Computed values

compound & symmetry & system & theory & remark & result & measured \\
\hline
Sc2YN3 & P21/m & - & r²SCAN & - & density 4.872 g/cm³; mean distance to the nearest neighbour 2.267 Å; lattice constant a 5.702 Å; lattice constant b 3.284 Å; lattice constant c 8.040 Å; β of the conventional cell 90.01 ° & - \\
ScZn2Ge & P4/mmm & - & PET-MAD-S 1.6 (machine-learned potential) & - & shear modulus (Hill average) 43.41 GPa; Young's modulus (Hill average) 111.7 GPa; elastic constant C11 151.6 GPa; elastic constant C12 78.41 GPa; elastic constant C13 53.78 GPa; elastic constant C33 120.9 GPa & - \\
ZnHfN2 & I-42d & - & GGA-PBEsol & doubtful & hole mass (harmonic mean over directions) 1.358 m_e & - \\
Mg2Ga & P-62m & on the lattice of Mg2Si & PBEsol+D3 & doubtful & density of states within about 0.2 eV of the Fermi level 0.509 states/eV per atom & - \\
Nb4ZnC2P & P-6m2 & - & AM05 & - & volume 13.8 Å³ per atom & - \\
Ga4AlBN6 & R3 & -1% uniaxial strain along [0001] & DD-r²SCANH & - & calculated smallest direct gap 4.781 eV & - \\
full-Heusler CrCo2Al & - & -1% biaxial strain in the (001) plane & rSCAN & - & net magnetic moment 0.75 μB per atom & unstrained CrCo2Al (Fm-3m): saturation moment per atom = 0.388 μB \\
half-Heusler NbIrGe & F-43m & - & GW (G0W0@HSE06) & - & calculated smallest direct gap 1.890 eV & - \\